[RPBE] Mn13Si2 (space group P-1), (001) surface (remark: on (001), next to Mn): RPBE energy barrier for N2 dissociation from the molecularly adsorbed state = 0.88 eV, RPBE energy barrier for dissociative chemisorption of N2(g) = 0.38 eV, RPBE energy of N2 fragments coadsorbed on neighboring sites = -1.58 eV, RPBE energy of the N2 dissociation transition state relative to the gas-phase molecule and clean surface = 0.38 eV
[HSE06] Ba2Y2O5 (space group Pnma, no. 62): computed Eg = 4.0 eV
[r2SCAN+rVV10] Ba2Sr4Cd3Mo3O18 (space group P-3): V/N = 14 A^3/atom
[r2SCAN+rVV10] YIrTe4 (space group Pnma, no. 62), elements: metals (remark: another defect is cheaper): formation energy E_f of the most favorable swap defect between two different elements = 2.16 eV
[r²SCAN] ScAl7N8 (space group Cm): ΔEf = -1.6 eV per atom
[r²SCAN] Sc2Sn3Bi(1 0 5) slab (space group I41/amd, no. 141): surface energy γ = 0.6 J m⁻²
[r²SCAN] Sc6Ni3Zn2 (space group I4/mmm, no. 139): bulk modulus B0 = 92 GPa
[r²SCAN] ScTi2N2(01-18) slab (space group R-3m, no. 166): E_vac − EF = 2.9 eV
[r²SCAN] NaBTeO5 (space group Pna21): ΔEf = -1.8 eV per atom
[r²SCAN] LiSrP(10-11) slab (space group P63/mmc, no. 194) (remark: may be polar): surface energy γ = 1.0 J m⁻²
[HSE06] CaYSiO3N (space group Pnma): computed Eg = 3.7 eV
[TASK] AlNbO3 (space group P-6m2, no. 187): computed TASK lowest direct band gap minus fundamental band gap = 0.28 eV